- CdHgTe3Zn (P1): PBE+D3 (remark: doubtful: it includes the strain energy of another functional's geometry) E_mix (ref. Cd2ZnTe3 and Hg2ZnTe3, both Cc) 1.781 meV atom⁻¹